Simulation summary

1. niobium nitride (NbN) (#187), zinc diffusion by exchange with a vacancy, on Nb's site, paired with a vacancy of Nb: PBEsol on r²SCAN geometries (remark: not checked against measurements) solute–vacancy binding energy (positive = attractive) 0.52 eV
2. extra O atom at an interstitial site near the amorphous HfO2/amorphous Al2O3 interface, 0.9 Å into the amorphous Al2O3 from interface 2, bonded to 2 O at charge +2, bonded to 2 Al + 2 Hf at charge -2: HSE06 (remark: one site in one model; the glass itself may hold the carrier; the defect moves or rebonds away from this site; not converged with the cell's size; its depth differs with its charge; this method missed its lab check) E(+2/0) − E_V, with E_V of amorphous HfO2 0.80 eV, depth of the (+2/0) defect level below the conduction band edge of amorphous HfO2 4.75 eV, E(+2/0) − E_V, with E_V of amorphous Al2O3 0.59 eV, depth of the (+2/0) defect level below the conduction band edge of amorphous Al2O3 4.85 eV
3. unpassivated W(110) surface, reaction InMe3 → InMe2* + Me* (dissociative adsorption), 1.13 nm² cell: RPBE//r²SCAN+rVV10 (remark: not checked against measurements) energy of reaction from isolated reactants to product, at the best site identified -1.60 eV
4. amorphous Al2O3 with an areal OH density of 7.2 groups/nm², reaction O-H* + InMe3 → O-InMe2* + CH4 (first ligand exchange), 1.11 nm² cell: rev-vdW-DF2//r²SCAN+rVV10 (remark: not checked against measurements; one patch of a glass that a learned potential made) ΔE_ads before reaction (negative if bound) -1.05 eV, net reaction energy including product desorption, from separated reactants to separated products -2.13 eV, E(adsorbed products) − E(separated reactants), before desorption -2.32 eV, desorption energy E_des (gaseous product) 0.19 eV